DFT results

DFT (LDA) run on Hf2VS4Se2 [P-3m1] finished: density of states N(E) averaged over approximately EF ± 0.4 eV = 0.308 states/eV per atom, spin polarisation near the Fermi level = 61.24 %, highest spin moment of any atom = 1.154 Bohr magnetons
HISS run on LaPt4Ag [F-43m] finished: density of states N(E) averaged over approximately EF ± 0.4 eV = 0.468 states/eV per atom
DFT-PBEsol run on Pt2CuAl [P4/mmm], Co_Al center, substituted fraction x = 1/8 finished: density of states N(E) averaged over approximately EF ± 0.4 eV = 0.370 states/eV per atom, spin polarisation near the Fermi level = -31.19 %, total spin magnetic moment of the cell = 2.614 Bohr magnetons, highest spin moment of any atom = 2.006 Bohr magnetons
DFT (r2SCAN) run on MgZn3Ga2 [Immm], In substituting for Mg, 1 in 6 finished: density of states N(E) averaged over approximately EF ± 0.4 eV = 0.274 states/eV per atom
AM05 run on CrCo2Zn2 [I4/mmm] finished: density of states N(E) averaged over approximately EF ± 0.4 eV = 0.749 states/eV per atom
mBEEF run on Ti2Se [C2/m] finished: density of states N(E) averaged over approximately EF ± 0.4 eV = 0.865 states/eV per atom
r2SCAN+D3(BJ)-ATM run on Hf2ZrSeTe5 [P3m1] finished: density of states N(E) averaged over approximately EF ± 0.4 eV = 0.208 states/eV per atom
DFT-PBEsol run on Ti5Ga2N3 [R-3m], Sn_Ti center (site 3 of 3), x_Sn = 5% finished: density of states N(E) averaged over approximately EF ± 0.4 eV = 0.453 states/eV per atom
DFT (r2SCAN) run on hexagonal niobium diboride, Mg_Nb center, substituted fraction x = 1/8 finished: density of states N(E) averaged over approximately EF ± 0.4 eV = 0.278 states/eV per atom
DFT-PBEsol run on InAlBSb3 [Cm] finished: density of states N(E) averaged over approximately EF ± 0.4 eV = 0.089 states/eV per atom
DFT-PBEsol run on Y2Ni12P7 [P-6], S_P center (3-fold site), substituted fraction x = 1/14 finished: density of states N(E) averaged over approximately EF ± 0.4 eV = 0.559 states/eV per atom
DFT (r2SCAN) run on In3BiSSeTe4 [Cm] finished: density of states N(E) averaged over approximately EF ± 0.4 eV = 0.275 states/eV per atom
BLYP run on IrRh2Ni2Al5 [R3m] finished: density of states N(E) averaged over approximately EF ± 0.4 eV = 0.409 states/eV per atom
optPBE-vdW run on Au5In6Sb4 [P1], neutral Au vacancy (site 5 of 5), 30-atom cell finished: density of states N(E) averaged over approximately EF ± 0.4 eV = 0.411 states/eV per atom
DFT (r2SCAN) run on ZrTa2Ir9 [P4/mmm], v_Ir^{0} center (site 3 of 4), 24-atom supercell finished: density of states N(E) averaged over approximately EF ± 0.4 eV = 0.557 states/eV per atom
AM05 run on Sc2HfZn6 [P6/mmm], Sc_Zn^{0} center, 27-atom supercell finished: density of states N(E) averaged over approximately EF ± 0.4 eV = 0.637 states/eV per atom
HSEsol run on HgP2 [P-3m1] finished: density of states N(E) averaged over approximately EF ± 0.4 eV = 0.019 states/eV per atom
rVV10 run on PtPdNi2Si2 [P4mm] finished: density of states N(E) averaged over approximately EF ± 0.4 eV = 0.203 states/eV per atom
hybrid DFT (HSE06) run on PdAu7Ag4 [P-1], v_Au^{0} center (site 2 of 4), 24-atom supercell finished: density of states N(E) averaged over approximately EF ± 0.4 eV = 0.234 states/eV per atom
r2SCAN+rVV10+SOC run on NiCo2Se4 [I4_1/amd], Sb_Se center, substituted fraction x = 1/16 finished: density of states N(E) averaged over approximately EF ± 0.4 eV = 0.550 states/eV per atom
DFT-PBEsol run on NbAuAl [P6_3/mmc] finished: density of states N(E) averaged over approximately EF ± 0.4 eV = 0.711 states/eV per atom
hybrid DFT (HSE06) run on Cr2AuSe4 [Fd-3m], P_Se center, x_P = 6.25% finished: density of states N(E) averaged over approximately EF ± 0.4 eV = 0.280 states/eV per atom, spin polarisation near the Fermi level = 17.69 %, total spin magnetic moment of the cell = 21.47 Bohr magnetons, highest spin moment of any atom = 3.144 Bohr magnetons
DFT-PBEsol run on TaMo3Se8 [Pm], Fe_Mo center (site 3 of 3), substituted fraction x = 1/6 finished: density of states N(E) averaged over approximately EF ± 0.4 eV = 0.186 states/eV per atom
DFT (LDA) run on IrPtNi2Si4 [Pm], As_Si center (next to 2 Ir, 2 Ni, 2 Pt and 2 Si), x_As = 12.5% finished: density of states N(E) averaged over approximately EF ± 0.4 eV = 0.307 states/eV per atom
DFT-PBEsol run on Y2RhGa3 [P63/mmc] finished: density of states N(E) averaged over approximately EF ± 0.4 eV = 0.637 states/eV per atom, G_VRH = 61.13 GPa, E_Hill = 153.5 GPa, stiffness matrix element C11 = 164.3 GPa, stiffness matrix element C12 = 64.29 GPa, stiffness matrix element C13 = 68.72 GPa
r2SCAN+rVV10 run on Ti5Al2N3 [R-3m], v_Ti^{0} center (site 1 of 3), 40-atom supercell finished: density of states N(E) averaged over approximately EF ± 0.4 eV = 0.425 states/eV per atom
DFT-PBEsol run on Ti3Zn2N [P4_132], v_Zn^{0} center, 24-atom supercell finished: density of states N(E) averaged over approximately EF ± 0.4 eV = 0.943 states/eV per atom
DFT-PBEsol run on HfPd3 [Pm-3m], Pd_Hf^{0} center, 32-atom supercell (remark: doubtful) finished: density of states N(E) averaged over approximately EF ± 0.4 eV = 0.362 states/eV per atom
BEEF-vdW run on Ni13Cu3 [Amm2], Li substituting for Ni (site 2 of 7), 1 in 26 finished: density of states N(E) averaged over approximately EF ± 0.4 eV = 1.348 states/eV per atom, spin polarisation near the Fermi level = -56.72 %, total spin magnetic moment of the cell = 12.78 Bohr magnetons, highest spin moment of any atom = 0.569 Bohr magnetons
r2SCAN+D3(BJ)-ATM run on TiPt2Se3Te3 [P3m1], P_Te center (site 1 of 3), substituted fraction x = 1/12 finished: density of states N(E) averaged over approximately EF ± 0.4 eV = 0.378 states/eV per atom, spin polarisation near the Fermi level = 31.08 %, total spin magnetic moment of the cell = 1.325 Bohr magnetons, highest spin moment of any atom = 0.442 Bohr magnetons
DFT (LDA) run on Cr3Si-type V3Ge finished: density of states N(E) averaged over approximately EF ± 0.4 eV = 1.315 states/eV per atom
DFT (r2SCAN) run on potassium hexachloroniobate(IV) [P4/mnc], v_Cl^{0} center (1-fold site), 36-atom supercell finished: density of states N(E) averaged over approximately EF ± 0.4 eV = 0.807 states/eV per atom